[r²SCAN on r²SCAN+rVV10 geometries] clean W(110) surface, Sn atom (bonded to 4 N, and to 3 W of the surface) of intact adsorbed Sn(NMe2)4, coverage 0.88 per nm² (remark: at best metastable, as a reacted form is lower): ground-state q_Bader(Sn) = 1.51 e, Bader charge of Sn with the core hole (hole charge included) = 1.52 e, extra electrons in the adsorbate's Bader volumes with the core hole relative to the ground state (overestimate of charge transfer) = 0.90
[r²SCAN] Sn_i in amorphous HfO₂, charge +2, mean over cells (remark: a learned potential made the glass): Bader net charge q_B of Sn at the initial site of the migration path = 1.42 e, total magnetic moment in the initial state of migration = 0.0 μ_B, nearest-neighbor distance of Sn in the initial state of migration = 2.09 Å, distortion energy of the amorphous matrix in the initial state of migration = 2.25 eV
[r²SCAN] Sn_i in amorphous La₂O₃, charge +3, mean over cells' lowest sites (remark: a learned potential made the glass; an electronic state is unsure): Bader charge of Sn = 1.72 e, total magnetic moment = 1 μ_B
[r²SCAN] a-SiO₂ with one OH per six Si and one extra Sn atom, charge 0, mean over cells (remark: the glass is a bond-switching model): Bader net charge q_B of Sn at the initial site of the migration path = 1.30 e, total magnetic moment in the initial state of migration = 0.0 μ_B, nearest-neighbor distance of Sn in the initial state of migration = 1.87 Å, distortion energy of the amorphous matrix in the initial state of migration = 6.07 eV
[r²SCAN] IrO2 in P42/mnm, Sn migration by the vacancy mechanism, on Ir's site, paired with a vacancy of Ir (remark: a structure wasn't relaxed in its final electronic state): Bader charge on Sn in the most stable configuration = 2.61 e, μ(Sn) in the lowest-energy state = 0 μ_B, relaxation volume in the lowest-energy state = 0.6 Å3, shortest Sn–O interatomic distance in the most stable configuration = 2.01 Å
[r²SCAN] cubic Ni₃Si in Pm3̄m, No. 221, vacancy-mediated Sn diffusion, starting from Sn on Ni's site and a vacancy of Ni, whose lowest pair has Sn moved to Si's site: Bader charge on Sn in the most stable configuration = 0.63 e, μ(Sn) in the lowest-energy state = 0 μ_B, relaxation volume in the lowest-energy state = 7.5 Å3, shortest Sn–Ni interatomic distance in the most stable configuration = 2.45 Å, shortest Sn–Si interatomic distance in the most stable configuration = 2.64 Å
[r²SCAN] Sn_i in amorphous TiO₂, charge +4, mean over cells' lowest sites (remark: a learned potential made the glass): Bader charge of Sn = 2.60 e, total magnetic moment = 0.0 μ_B
[r²SCAN] hexagonal WC in P6̄m2, No. 187, added Sn atom, having taken the site of one C, which it pushed off: Bader charge on Sn = -0.02 e, Sn site moment, m(Sn) = 0 μ_B, trace of the relaxation volume tensor = 26.6 Å3, minimum Sn-W distance = 2.44 Å, minimum Sn-C distance = 2.81 Å